hydrolysis of the Si–O bond of Si(OH)3-OGe(OH)3 (a cluster model of SiGe oxide) in aqueous solution, 3 additional explicit water molecules, pure water, associative pathway, not the lowest one found
functional: ωB97M-V/SMD//B3LYP-D4
remark: this method missed its lab check
overall free-energy barrier ΔG‡ (25 °C, largest climb from the reactants or any earlier minimum): 81.3 kJ/mol